Simulation summary

formula, space group, expt., method, result
KCaCl3, R-3, "KCaCl3 (chlorocalcite (orthorhombic), Pnma): density = 2.16 g/cm³", r2SCAN+rVV10, ρ 2.04 g/cm³; energy above the lowest-energy combination of other phases 32 meV per atom; E_coh per atom 4.02 eV/atom
PmBiO3, C2, -, DFT (r2SCAN), ρ 8.73 g/cm³; energy above the lowest-energy combination of other phases 64 meV per atom
K5Cu3Br9, I4mm, -, r2SCAN+rVV10, ρ 3.70 g/cm³; energy above the lowest-energy combination of other phases 50 meV per atom; E_coh per atom 3.07 eV/atom
Rb₃TaMn₂As₄, Cm, -, r2SCAN+rVV10, ρ 4.84 g/cm³; E_coh per atom 3.55 eV/atom
BaRe₂C₂, I4/mmm, -, DFT (r2SCAN), ρ 9.91 g/cm³; E_coh per atom 6.23 eV/atom; density of states at the Fermi level 0.82 per eV per atom
GdScPt₂, Pnma, -, DFT (r2SCAN), ρ 11.87 g/cm³; energy above the lowest-energy combination of other phases 84 meV per atom; E_coh per atom 6.07 eV/atom; density of states at the Fermi level 0.54 per eV per atom
Ca3SbN, Pm-3m, -, DFT-PBE, ρ 3.69 g/cm³; E_coh per atom 3.84 eV/atom
NiPtSe₂, P4₂/m, -, DFT (r2SCAN), ρ 9.27 g/cm³; energy above the lowest-energy combination of other phases 60 meV per atom; E_coh per atom 4.16 eV/atom; density of states at the Fermi level 0.03 per eV per atom